| formula | functional | remark | result |
|---|---|---|---|
| gas-phase reaction VO(OiPr)3 → V(O)H(OiPr)2 + Me2CO | ωB97M(2)//PBE0-D3(BJ) | not checked against measurements | reaction enthalpy at 298 K 180.7 kJ/mol |
| gas-phase reaction SiEt(OMe)3 → SiH(OMe)3 + C2H4 | ωB97M-V//PBE0-D3(BJ) | not checked against measurements | reaction enthalpy at 298 K 138.1 kJ/mol; Gibbs energy of reaction at 298 K and 1 bar 91 kJ/mol; Gibbs energy of reaction at 500 K and 1 bar 58 kJ/mol; Gibbs energy of reaction at 700 K and 1 bar 25 kJ/mol |
| the gas-phase reaction SiH3CH2CHCH2 → SiH3CHCHCH2 + H | r2SCAN-D4//PBE0-D3(BJ) | not checked against measurements | reaction enthalpy at 298 K 329.9 kJ/mol |
| abstraction Al(CH3)2Cl(g) + H(g) → Al(CH3)2(g) + HCl(g) | PBE0-D3(BJ)//ωB97X-D3(BJ) | - | reaction enthalpy at 298 K 80.1 kJ/mol |